HSE run on Co₂PdAl₃(1 1 0) surface in P4/mmm, 7.9 Å film (remark: doubtful: it includes the strain energy of another functional's geometry) finished: γ_surf = 1.45 J/m^2
HSE run on SrCuInS₃ in Cmcm finished: theoretical maximum bandgap in the neighbourhood of the Fermi energy = 1.606 eV, theoretical electronic gap between occupied and empty levels = 1.606 eV
r²SCAN run on Mg₃Hf₃Zr in P6₃/m, neutral vacancy on the Zr sublattice (V_Zr), 28-atom cell, from the pure elements finished: E_f = 2.82 eV
r²SCAN+rVV10 run on alpha-SnO, nanosheet, 1 layer finished: ionisation energy = 5.82 eV [measured: SnO (P4/nmm): ionisation energy = 4.65 eV (film, p-type, measured in air, photoelectron spectroscopy in air)]
MACE-MPA-0 (machine-learned potential) run on Hf4Zr2CN5 in C2/m, P substituting for N (site 2 of 3), 1 in 15 finished: substitutional energy = 2.58 eV
TASK run on Sb2Te3, sheet finished: ionisation energy = 5.02 eV
GGA-PBEsol run on RuCo2Ni2Al5 in Amm2, (010) surface, 8.0 Å film finished: net spin moment = 0.00 μ_B/atom
GGA-PBEsol run on Ti₄WC₄N in R3̄m, substitutional P impurity at the N site (P_N), 1 in 4 finished: DOS within ~0.4 eV of EF = 0.326 states/eV per atom
HSE run on ilmenite-type CoMnO₃, substitutional vanadium impurity at the Mn site, 1 in 8 (remark: doubtful) finished: theoretical maximum bandgap in the neighbourhood of the Fermi energy = 2.134 eV
r²SCAN run on Hf₃Ru₂Pd, (101)-oriented film, about 12 Å thick ({310} on the underlying cubic axes) finished: DOS within ~0.2 eV of EF = 0.623 states/eV per atom
MS-PBEl run on MnAu₅Cu in P4/mmm, neutral C interstitial defect (Cᵢ), 28-atom cell finished: DOS within ~0.4 eV of EF = 0.329 states/eV per atom, spin polarization near the Fermi level = -3.62 %, total spin moment ms of the cell = 17.38 Bohr magnetons, maximum local spin moment = 4.274 Bohr magnetons
r²SCAN run on Sn3TeSe8 in R-3m, sheet, 2 layers finished: ionisation energy = 5.74 eV
GGA-PBEsol run on ScIr₃B₂ in P6/mmm (remark: doubtful: the cell's symmetry or starting geometry may have kept it from a lower structure) finished: DOS within ~0.4 eV of EF = 0.401 states/eV per atom
LDA run on TaSn3S8 in P-3m1 finished: DOS within ~0.4 eV of EF = 0.192 states/eV per atom
AM05 run on NaLi₂Lu₃Rh₃Sb₃ in Imm2 finished: theoretical band gap = 0.39 eV
HSE run on KMgSbCl₆(112̄0) surface in P312, 10.0 Å film finished: electron affinity χ = 3.35 eV
GGA-PBEsol run on TiO₂, (001)-oriented film, about 7 Å thick finished: electron affinity χ = 4.16 eV
r²SCAN run on Pt₉Ag₅Au in Cm (remark: doubtful: it includes the strain energy of another functional's geometry) finished: formation enthalpy = -0.03 eV/atom
r²SCAN run on HfNb₁₁(0 1 0) surface in Cmmm, 7.0 Å film finished: avg. NN distance rNN = 2.804 angstrom, slab thickness between the outermost nuclei = 4.625 angstrom, separation of the closest pair of atoms = 2.772 angstrom
rev-vdW-DF2+U run on SrAgCuGe₂ in F222 finished: DOS within ~0.4 eV of EF = 0.337 states/eV per atom
HSE12s run on Li₂BaSiSTe₃ in Cm finished: theoretical band gap = 1.55 eV
GGA-PBEsol run on Pt₃Cu(112̄0) surface in R3̄m, 8.2 Å film finished: DOS within ~0.2 eV of EF = 1.572 states/eV per atom
GGA-PBEsol run on ordered In₀.₇₅Ga₀.₂₅P₀.₂₅Sb₀.₇₅ in Cm finished: Debye temperature derived from elastic moduli = 225.2 K
HSE run on CsH6AsC2Se2 in C2/c finished: unit-cell parameter a = 10.14 angstrom, unit cell dimension b = 10.22 angstrom, c-axis lattice parameter = 9.928 angstrom